compound & case & functional & remark & result \\
\hline
amorphous form of InGaZnO$_4$ & O atom (bonded to 2 In, 1 Ga and 1 Zn; 2.85 Å from the defect) at interstitial H (charge +1; as a hydroxyl; nearest metals Zn at 2.2 Å, Ga at 2.4 Å, In at 2.7 Å, Ga at 2.8 Å and In at 2.9 Å) & HSE06 on r2SCAN geometries & such values missed their lab check; a learned potential made the glass & oxygen-17 quadrupolar coupling C_Q -1.67 MHz \\
tantalum cluster (n = 6) on a bare monoclinic-phase HfO$_2$($\bar{1}$11) substrate & lowest-energy structure found, unreacted with the surface & GGA-PBEsol & the same calculation in r2SCAN+rVV10 missed its lab check; rests on an intact structure that is metastable against reacting with the surface & per-atom dissociation energy of the supported cluster into isolated adatoms 2.74 eV; reaction energy for cluster(N) → cluster(N−1) + isolated adatom, all adsorbed 3.17 eV; E$_{frag}$ (4 + 2 atoms, fragments adsorbed) 4.12 eV \\
amorphous SiO$_2$ with 4.1 OH/nm² & reaction [CH3O3S]* + MoO2Cl2 → Cl* + [CH3O3S]MoO2Cl at a full inhibitor layer of methanesulfonic acid (bound by MeSO3H + OH* → CH3SO3* + H2O; 3.4 per nm²), surface cell area 1.45 nm², p = 10 Pa & transition-state theory on HSE06-D3(BJ)//r2SCAN+rVV10 & not checked against measurements; an unconfirmed saddle; one patch of a glass that a learned potential made; the slab has a lower form; with estimated vibrations & log10 of net reaction events per site per second at 250 °C, disregarding competing reactions -10.5; log10 of net reaction events per site per second at 400 °C, disregarding competing reactions -8.2; log10 of net reaction events per site per second at 550 °C, disregarding competing reactions -6.7 \\
BN(C(CH$_3$)(NCH$_3$))(CH$_3$)_ad → Me-amd_ad + B_ad at the ruthenium (10$\bar{1}$1) surface & Me-amd: N,N'-dimethylacetamidinate & r2SCAN+rVV10//rev-vdW-DF2 & the same calculation in rev-vdW-DF2 missed its lab check & E$_a$ from the adsorbed reactant 0.93 eV \\
adlayer of Me-amd on Sc/Si-terminated ScSi(010) (axes c < a < b) & 1.6 nm² cell, Me-amd: N,N'-dimethylacetamidinate & r2SCAN+rVV10//rev-vdW-DF2 & not checked against measurements; a forced packing, past saturation; the program warned about an electronic state; may be far too high, as forms that rebuild the surface were set aside & adsorbate formation energy, averaged over all adsorbates at 5.0/nm², with respect to CH$_4$(g), NH$_3$(g) and H$_2$(g) 4.07 eV \\
Si(100)-(2×1), with one NH2 and one H on each dimer, and every NH2 on the same side of the row & reaction N-H* + MgCp2 → N-Mg(C5H5)* + CpH (first ligand exchange), 1.18 nm² cell & r2SCAN+rVV10 & its k-points omit Γ, so the gap may be too wide & highest occupied orbital energy E$_{HOMO}$ of the unreacted slab (vacuum level at zero) -4.54 eV; position of the initial slab's lowest empty electronic state relative to E$_{vac}$ -3.02 eV; highest occupied level of the slab relative to the vacuum level after the reaction and removal of any gaseous product -4.88 eV \\
Cl-transfer step from adsorbed SiHCl$_2$ to the Mo(321) surface, SiHCl$_2$* → SiHCl* + Cl* & - & harmonic transition-state theory on optB88-vdW//rev-vdW-DF2 & the same calculation in rev-vdW-DF2 missed its lab check on barriers & log10(k$_f$/s⁻¹) at 200 °C 12.3; log10(k$_f$/s⁻¹) at 300 °C 12.4; log10(k$_f$/s⁻¹) at 400 °C 12.4; log10 of the reverse reaction rate per site in s⁻¹ at unit coverages and 300 °C 2.5 \\